## H_i in amorphous InGaZnO4 generated with a cooling rate of 3 K/ps
HISS results
remark: a learned potential made the glass; not checked against measurements; leaves out levels buried in the valence band; some of its traps are shallow in r2SCAN, and may ionise in a larger cell
standard deviation over sites of the filled Kohn-Sham defect level (charge -1, as a hydroxyl beside two trapped electrons): 0.59 eV